Calculated properties

With transition-state theory on RPBE//r²SCAN+rVV10, we obtain for the etch step (*Si)SiCl3 + Cl(g) → *Si• + SiCl4(g) (Cl• breaking the last Si-Si back bond; once the site has reacted with 2 Cl2; Ge in place of one of the site's Si neighbours) on mono-Cl-terminated Si(100)-(2×1) (one Cl bonded to each dimer atom) (1.18 nm² cell) (remark: r2SCAN+rVV10 missed its lab check on barriers; a lower path may exist; includes the strain of a crowded layer; semilocal DFT tends to lower or remove radicals' barriers; without the halogen atom's spin-orbit coupling) a log10 of the rate of crossing the barrier in s⁻¹ (from the gas at 1 Torr, per free site, 25 °C) of -1.5, a log10 of the rate of crossing the barrier in s⁻¹ (from the gas at 1 Torr, per free site, 250 °C) of 1.1 and a log10 of the rate of crossing the barrier in s⁻¹ (from the gas at 1 Torr, per free site, 600 °C) of 2.5.